DFT results

Within B3LYP-D4/C-PCM, the third transition state in the aqueous cleavage of the Ge-Ge bond of Ge(GeH3)(OH)2-GeH3 (a cluster model of germanium) by OH⁻ (4 further explicit waters, etchant at 1 mol/L, associative path; at this point: H transfer) is found to have a Ge–Ge(leaving group) distance of 4.137 Å and a magnitude of the imaginary wavenumber of 1401 cm⁻¹.

the first intermediate in the aqueous cleavage of the Ge-Ge bond of GeH2(GeH3)-GeH3 (a cluster model of germanium) by OH⁻ (no further explicit waters, etchant at 1 mol/L, associative path; at this point: adduct) was studied in B3LYP-D4/C-PCM, where its Ge–Ge(leaving group) distance equals 2.437 Å, its new-bond length d(Ge–O) equals 2.043 Å and its entering group–reaction centre–leaving group bond angle equals 94 degrees.